At the r²SCAN level, a pair made of a boron dopant on a silicon site and a carbon dopant on a silicon site in β-Si3N4 in P6_3/m, no. 176 (spin-polarized, total moment 0 μB at charge state -1 and 1 μB at charge state -2) (remark: the pair isn't bound at some charges; this method missed its lab check) shows a (2-/-) double acceptor level above the valence band of 3.65 eV and a (2-/-) double acceptor level below the conduction band of 1.34 eV.
At the r2SCAN on r2SCAN+rVV10 geometries level, intact adsorbed GaMe2Cl on α-cristobalite SiO2(101) with 4.9 Q³ silanols/nm² (surface coverage 0.61 nm⁻²) shows a ΔE_vac relative to the adsorbate-free surface of 0.08 eV.
At the ωB97M-V/SMD//B3LYP-D4 level, the aqueous cleavage of the Si-O bond of Si(OH)3-OSi(CH3)3 (a cluster model of a silylated oxide or low-k film) by F⁻ (3 further explicit waters, etchant at 1 mol/L, associative path) (remark: this method missed its lab check) shows an electronic energy of the reactant complex relative to the isolated reactants of -61.6 kJ/mol, an electronic energy of the Si–F bond-forming first transition state with respect to the separated reactants of -30.6 kJ/mol, a ΔE_el(separated reactants → intermediate adduct) of -51.0 kJ/mol, an electronic energy of TS2 (Si-O bond cleavage) relative to the separated reactants of -6.7 kJ/mol and an electronic energy of the post-reactive complex measured from the reactants at infinite separation of -38.1 kJ/mol.
At the r²SCAN level, a Ga atom (with a share of the trapped electrons; neighbours O at 1.86 and 1.98 Å; H at 1.63 Å; nearest metal Ga at 2.56 Å; 1.62 Å from the defect) at an O vacancy with one H 2.9 Å away (charge -1; as H on metal; the missing O was bonded to 3 Ga; the metals nearest to the vacant site are Ga at 1.5 Å, Ga at 1.6 Å, Ga at 2.1 Å, Ga at 3.1 Å and Ga at 3.5 Å) in a-GaZnO (Ga:Zn = 5:1) (remark: a learned potential made the glass; metals trap two of the electrons) shows a defect-induced increase in the s-electron population of the atom's sphere of 0.10.
According to HSE06+D3(BJ) + transition-state theory with a kT/h prefactor, a regular Al-O bond near the interface of amorphous Al2O3 on monolayer MoS2 (2.1 Å into the amorphous Al2O3 from interface 1, total charge 0, reaction: Al-O + H2 → Al-H + H-O) (remark: one path at one site in one model; may include a change elsewhere in the stack; the end differs between HSE06 and r2SCAN; not checked against measurements) has a log10(k_rev/s⁻¹) with zero-point energy correction at 125 °C of -4.2 and a log10(k_rev/s⁻¹) with zero-point energy correction at 400 °C of 3.0.
At the r2SCAN ΔSCF on r2SCAN+rVV10 geometries level, an N atom (bonded to N, and to 3 Co of the surface) of intact adsorbed N2O on clean Co(0001) surface (surface coverage 1.19 nm⁻²) (remark: not checked against measurements; at best metastable, as a reacted form is lower) shows a N 1s XPS BE shift (ref. N bonded to N in N2O gas, adsorbate-free surface WF added) of -5.75 eV, a ΔBE_initial(N 1s) vs N bonded to N in gas-phase N2O (adsorbate-free surface WF added) of -0.44 eV and a screening contribution to the N 1s binding energy shift vs. N bonded to N in gaseous N2O (adsorbate-free surface work function added) of -5.31 eV.
At the ωB97X-D3(BJ) level, the gas-phase protolysis NbF5 + HBr → NbBrF4 + HF shows a molar reaction entropy Δ_rS at T = 298 K and p = 1 bar of 5.3 J/(mol K) and a ZPE contribution to the enthalpy of reaction of 4.8 kJ/mol.
At the optB88-vdW//rev-vdW-DF2 level, the reaction Si2H6* → 2 SiH3* on Si-terminated C54-TiSi2(111) precovered with 15.4 F per nm² (supercell area of 1.36 nm²) (remark: the same calculation in rev-vdW-DF2 missed its lab check on clean surfaces' barriers; the surface itself rearranges; the layer rearranges into a lower form than its reference; it may split as it lands; the layer has a lower arrangement that the search missed; counts from the reactant's rearranged layer; the top may be too high, as its layer is in a higher form than the reactant's; may include a further rebuilding of the surface; only an estimate, as no saddle converged) shows a forward barrier E_a,fwd, referenced to the adsorbed reactant of 3.04 eV.
According to HSE, a pair made of a calcium dopant on a hafnium site and a hydrogen interstitial in monoclinic HfO2 in P2_1/c, no. 14 (spin-polarized, total moment 1 μB at charge state +2 and 0 μB at charge state +1) (remark: the same atoms are lower as another defect; such energies were too low in their lab check) has a vertical luminescence energy for conduction-band electron capture, initial defect charge +2 of 4.18 eV.
According to r2SCAN+rVV10, the etch step (*Si)(*SiF)2SiF + HCl(g) → (*Si)(*SiF)SiClF + *SiHF (HCl breaking the Si-Si chain bond) on Si(110) surface with each topmost Si atom bonded to one F atom (cell area 1.25 nm²) (remark: its k-points omit Γ, so the gap may be too wide) has a computed electronic gap of the starting thin slab model, counting surface states of 2.00 eV, a computed E_gap (thin slab, incl. surface states, TS) of 1.92 eV and a computed bandgap of the thin slab with surface states in the adsorbed-product configuration of 2.01 eV.
At the HSE06 + transition-state theory with a kT/h prefactor level, a Ge dangling bond (backed by two Si and one Ge) near the interface of SiO2 on relaxed Si0.5Ge0.5(001) (1.4 Å into the Si0.5Ge0.5 from interface 1, total charge 0, reaction: Ge-Cl + H2O → Ge-OH + HCl) (remark: one path at one site in one model; more than one step, with one saddle converged; not checked against measurements) shows an order of magnitude, log10(k/s⁻¹), of the forward rate with zero-point vibrational energy correction at 125 °C of 3.7 and an order of magnitude, log10(k/s⁻¹), of the forward rate with zero-point vibrational energy correction at 400 °C of 7.7.
According to r²SCAN, a palladium dopant on a lanthanum site in bixbyite La2O3 (lattice site of multiplicity 8 and Wyckoff letter a, bonded to 6 O, bond lengths averaging 2.45 Å) (remark: this charge state isn't settled) has a QTAIM charge of the Pd atom with the defect in the +4 charge state of 1.52 e, a QTAIM charge of the Pd atom with the defect in the +3 charge state of 1.62 e and a QTAIM charge of the Pd atom with the defect in the -1 charge state of 0.82 e.